DFT results

intermetallic MnCo4Pt [P2/m] by vdW-DF-cx → total magnetic moment per atom 1.72 μ_B/atom
Ti2Nb3CrN6 (titanium niobium chromium nitride) [P3m1] by HSE06 → total magnetic moment per atom 0.16 μ_B/atom
intermetallic Mg2NiCd [Fm-3m], on the lattice of Mg2NiCu by AM05 → total magnetic moment per atom 0.00 μ_B/atom
Ir2CoPdSi2 (iridium cobalt palladium silicide) [P3m1], on the lattice of Ir2CoNiSi2 by r²SCAN → total magnetic moment per atom 0.16 μ_B/atom
CrMoN2 (chromium molybdenum nitride) [P4/mmm] by MGGAC → total magnetic moment per atom 0.76 μ_B/atom
intermetallic CrMnRh4Al2 [P4/mmm] by HSE06 → total magnetic moment per atom 0.94 μ_B/atom
intermetallic TiCo4Al3 [I4/mmm], at 9 GPa by GGA-PBEsol → total magnetic moment per atom 0.07 μ_B/atom
intermetallic CoPt6Fe5 [Cmmm] by GGA-PBEsol → total magnetic moment per atom 1.54 μ_B/atom
Cr5Ir [P4/mmm], -3% biaxial strain in the (001) plane by r²SCAN (remark: doubtful) → total magnetic moment per atom 0.37 μ_B/atom
LaCe2SnO (lanthanum cerium tin oxide) [P4/mmm] by HSE06 → total magnetic moment per atom 0.55 μ_B/atom
intermetallic ZrMnPt2 [I-4m2], spins parallel by r2SCAN-L → total magnetic moment per atom 0.93 μ_B/atom
intermetallic Gd2AgZn [P4/mmm], -2% biaxial strain in the (001) plane by r²SCAN → total magnetic moment per atom 3.79 μ_B/atom